r2SCAN with spin–orbit coupling predicts that Nb₂MnFe₃ (space group P6₃/mmc) has an orbital moment per Mn atom (M ∥ c) of -0.004 Bohr magnetons, an orbital moment per Fe atom (M ∥ c) of 0.044 Bohr magnetons, a Mn orbital magnetic moment (spin quantization axis along a) of 0.001 Bohr magnetons and a Fe orbital magnetic moment (spin quantization axis along a) of 0.045 Bohr magnetons.
r2SCAN with spin–orbit coupling gives Hf2CoB2 (space group Cmmm) a Hf orbital magnetic moment (spin quantization axis along a) of -0.006 Bohr magnetons and an orbital magnetic moment of hafnium with spins along the b axis of 0.004 Bohr magnetons.
r2SCAN with spin–orbit coupling gives ScMg₂Co (space group P4mm) an orbital moment per Sc atom (M ∥ c) of -0.008 Bohr magnetons.
r2SCAN with spin–orbit coupling gives TiMnAu4 (space group P4/mmm) an orbital moment per Ti atom (M ∥ c) of 0.084 Bohr magnetons, an orbital moment per Mn atom (M ∥ c) of 0.007 Bohr magnetons and a Mn orbital magnetic moment (spin quantization axis along a) of 0.011 Bohr magnetons.
r2SCAN with spin–orbit coupling predicts that Ti₄CrBi₂ (space group I4/mcm) has an orbital moment per Bi atom (M ∥ c) of 0.008 Bohr magnetons and a Bi orbital magnetic moment (spin quantization axis along a) of 0.006 Bohr magnetons.
r2SCAN with spin–orbit coupling predicts that Rb₄RhO₄ (space group I4/m) has an orbital moment per Rh atom (M ∥ c) of 0.002 Bohr magnetons, an orbital moment per O atom (M ∥ c) of 0.010 Bohr magnetons, a Rh orbital moment for magnetization along [−0.40 1 0] of 0.096 Bohr magnetons and an O orbital moment for magnetization along [−0.40 1 0] of 0.000 Bohr magnetons.
r2SCAN with spin–orbit coupling gives trirutile Fe₂TeO₆ an orbital moment per Fe atom (M ∥ c) of 0.016 Bohr magnetons and a Fe orbital magnetic moment (spin quantization axis along a) of 0.015 Bohr magnetons.
r2SCAN with spin–orbit coupling predicts that Ni₂Pt₅Cu₂ (space group C2/m) has a m_orb(Ni) for M ∥ [4 0 1̄] of 0.042 Bohr magnetons, a m_orb(Cu) for M ∥ [4 0 1̄] of -0.006 Bohr magnetons and an orbital magnetic moment of nickel with spins along the b axis of 0.002 Bohr magnetons.
r2SCAN with spin–orbit coupling gives Cs₂KMnCl₆ (space group I4/mmm) a Mn orbital magnetic moment (spin quantization axis along a) of 0.005 Bohr magnetons.
r2SCAN with spin–orbit coupling predicts that paraelectric hexagonal YMnO₃ (space group P6₃/mmc) has an orbital moment per Mn atom (M ∥ c) of 0.004 Bohr magnetons and a Mn orbital magnetic moment (spin quantization axis along a) of -0.016 Bohr magnetons.
r2SCAN with spin–orbit coupling predicts that MgFeB₄ (space group Cmmm) has an orbital moment per Fe atom (M ∥ c) of 0.040 Bohr magnetons and an orbital magnetic moment of iron with spins along the b axis of 0.008 Bohr magnetons.
r2SCAN with spin–orbit coupling gives Fe₂PtCu (space group P4/mmm) an orbital moment per Fe atom (M ∥ c) of 0.069 Bohr magnetons, an orbital moment per Cu atom (M ∥ c) of 0.004 Bohr magnetons, a Fe orbital magnetic moment (spin quantization axis along a) of 0.065 Bohr magnetons and a Cu orbital magnetic moment (spin quantization axis along a) of -0.001 Bohr magnetons.